First-principles data

[ωB97M-V//ωB97X-D3(BJ)] gas-phase dissociative electron attachment e⁻ + SnMe3(NC4H8) → SnMe2(NC4H8) + CH3⁻, ligand: pyrrolidino (remark: not checked against measurements): thermochemical reaction threshold ΔE(0 K) = 2.80 eV
[r²SCAN-D4//ωB97X-D3(BJ)] gas-phase ion-pair formation e⁻ + SiMeF → SiMe⁺ + F⁻ + e⁻ (remark: not checked against measurements): thermochemical reaction threshold ΔE(0 K) = 10.09 eV
[B2GP-PLYP-D3(BJ)//ωB97X-D3(BJ)] gas-phase ion-pair formation e⁻ + SnCl3(NHMe) → SnCl3⁻ + NHMe⁺ (rearranged) + e⁻ (remark: not checked against measurements): thermochemical reaction threshold ΔE(0 K) = 4.57 eV
[r²SCAN-D4//ωB97X-D3(BJ)] Cl-loss channel forming GeF2⁻ in DEA to gaseous GeF2Cl (remark: not checked against measurements): thermochemical reaction threshold ΔE(0 K) = 0.99 eV